Computed values

tetragonal Pt4Au5 (I4/mmm) by r²SCAN => absorption of a small sphere in water (400 to 700 nm) 18 μm²/μm³, absorption of a small sphere in water (700 to 1350 nm) 3.9 μm²/μm³
orthorhombic ZnSc6S4 (Cmcm) by r²SCAN => absorption of a small sphere in water (400 to 700 nm) 31 μm²/μm³, absorption of a small sphere in water (700 to 1350 nm) 7.0 μm²/μm³
Ca6Al2Bi (Immm) by r²SCAN => absorption of a small sphere in water (400 to 700 nm) 27 μm²/μm³, absorption of a small sphere in water (700 to 1350 nm) 7.6 μm²/μm³
tetragonal Pd5AgAs (P4/mmm) by r²SCAN => absorption of a small sphere in water (400 to 700 nm) 17 μm²/μm³, absorption of a small sphere in water (700 to 1350 nm) 5.3 μm²/μm³
tetragonal Ni2Au2In (P4/mbm) by r²SCAN => absorption of a small sphere in water (400 to 700 nm) 14 μm²/μm³, absorption of a small sphere in water (700 to 1350 nm) 4.8 μm²/μm³
YZnSn2 (P4/mmm) by r²SCAN => absorption of a small sphere in water (400 to 700 nm) 13 μm²/μm³, absorption of a small sphere in water (700 to 1350 nm) 3.3 μm²/μm³
AgSn4 (P4/nbm) by r²SCAN => absorption of a small sphere in water (400 to 700 nm) 9.7 μm²/μm³, absorption of a small sphere in water (700 to 1350 nm) 2.1 μm²/μm³
orthorhombic Hf2PdPt (Amm2) by r²SCAN => absorption of a small sphere in water (400 to 700 nm) 18 μm²/μm³, absorption of a small sphere in water (700 to 1350 nm) 4.8 μm²/μm³